DFT results

Formula & Space group & Case & Method & Remark & Result \\
\hline
Ag3 As1 Se4(100) & Pmn21, No. 31 & 8.0 Å film & HSE06 & - & surface energy γ 0.16 J m⁻² \\
ordered W0.2Mo0.8Ge2 & Fmmm, No. 69 & - & HSEsol & - & calculated electronic band gap 0.00 eV \\
Br2 Cl1 Y1 & C2/m, No. 12 & sheet, 2 layers & HSE06+D3(BJ) & - & ionization potential 8.35 eV \\
Sr9YAg4Zn2 & P1 & close pair & HSE06 & doubtful: it includes the strain energy of another functional's geometry & E_int of the pair (< 0 for attraction) -0.320 eV \\
TiSi2-type RuAl2 & - & hafnium replacing aluminum, 1 in 16 & LDA & doubtful: it includes the strain energy of another functional's geometry & substitutional energy 1.50 eV \\
palladium gold silicide Pd2AuSi4 & R-3m, No. 166 & neutral antisite silicon on the gold sublattice, 28-atom cell & TPSS & - & D(E) averaged from about 0.4 eV below to about 0.4 eV above E_F 0.316 states/eV per atom \\
hafnium titanium nitride Hf2TiN & Immm, No. 71 & (010) face, 6.1 Å film & HSE06 & - & D(E) averaged from about 0.2 eV below to about 0.2 eV above E_F 0.499 states/eV per atom \\
Cu1 F6 K1 Na1 Rb1 & F-43m, No. 216 & - & PBEsol & - & v_L (polycrystal) 4.687 km s⁻¹; transverse acoustic velocity v_T in polycrystalline form 2.669 km s⁻¹; Debye temperature (elastic) 363.2 K \\